Calculated properties

## O(2×2)/Ru(0001) surface with hcp-site O at 1/4 ML coverage, Hf atom (in Cl3Hf; bonded to 3 Cl, and to O and Ru of the surface) of the adsorbed product of the step HfCl4 → HfCl3* + Cl*, at a coverage of 0.99/nm²
r2SCAN on r2SCAN+rVV10 geometries results
remark: the product may have lower forms
Bader effective charge of hafnium in the ground state: 2.21 e
Bader charge of Hf with the core hole (hole charge included): 2.02 e
Bader electrons gained by the adsorbate upon core-hole creation (overestimates the charge transfer): 1.04

## TiN(111), with a full layer of O in the places of the next N, and H on one O in three, reaction O-H* + MoO2Cl2 → O-MoO2Cl* + HCl, 0.93 nm² cell, gas at 10 Pa
transition-state theory on optB88-vdW//r2SCAN+rVV10 results
remark: r2SCAN+rVV10 missed its lab check on sticking probabilities; crowded by its periodic images; the adsorbed molecule is an ion; the path was followed in a higher electronic state
log₁₀ of the net reaction rate per surface site (s⁻¹) at 150 °C, side reactions ignored: 3.4
log₁₀ of the net reaction rate per surface site (s⁻¹) at 250 °C, side reactions ignored: 3.0
log₁₀ of the net reaction rate per surface site (s⁻¹) at 350 °C, side reactions ignored: 2.4
log₁₀ of the net reaction rate per surface site (s⁻¹) at 450 °C, side reactions ignored: 2.0

## (101) surface of α-cristobalite SiO2 with 4.9 Q³ silanols/nm², band of the bend of CH bonded to two C (mixed with the motion of the slab's own bonds; the 7th highest in wavenumber of 7 such; one mode per cell) at the reacting site after the step O-H* + SiPh(OMe)3 → O-SiPh(OMe)2* + MeOH, 1.6 nm² supercell
rev-vdW-DF2 results
remark: such values missed their lab check in r2SCAN+rVV10; the product may have lower forms; less sure, as it couples to atoms that were held
harmonic frequency: 694 cm-1

## amorphous In-Ga-Zn-O (In:Ga:Zn = 1:1:4), Zn atom (bonded to 4 O; 3.43 Å from the defect) at an O vacancy (charge 0; the missing O was bonded to 1 In, 1 Ga and 2 Zn; nearest metals Ga at 1.6 Å, Zn at 1.7 Å, In at 2.4 Å, Zn at 2.6 Å and Zn at 3.3 Å)
r2SCAN results
remark: such values missed their lab check; a learned potential made the glass
⁶⁷Zn NQCC (C_Q): -18.7 MHz
quadrupolar asymmetry: 0.37